Formula; Case; Functional; Remark; Al 2p BE shift (reference: mean peak position inside the amorphous Al₂O₃ film) [eV]; Initial-state Al 2p core-level shift with respect to the average line position inside the a-Al₂O₃ [eV]; ΔBE(Al 2p) from final-state screening (vs. a-Al₂O₃ interior average) [eV]
Al₂O₃ on (0001) GaN; "Al atom (bonded to 5 O at 1.78 to 2.00 Å; 3.6 Å into the amorphous Al2O3 from the interface at the N face (000-1) of GaN) in a stack"; PBEsol ΔSCF on HSE06 geometries; "atoms' shifts narrowly missed their lab check; one small model of the interface; the glass has partly ordered; the frozen core made Al's shifts 12% off in test molecules"; -0.21; -0.19; -0.02